crystal  symmetry  method  VBM depth below vacuum [eV]
Li$_{4}$MoO$_{5}$(010) surface  P$\bar{1}$  r²SCAN  5.87
Ba$_{2}$SbF(10$\bar{1}$1) surface  R$\bar{3}$m  r²SCAN+rVV10  2.48
CaRuO$_{4}$(111) surface  Pbcn  r²SCAN+rVV10  5.88
orthorhombic bismuth metasilicate(310) surface  Cmc2$_{1}$  r²SCAN  6.10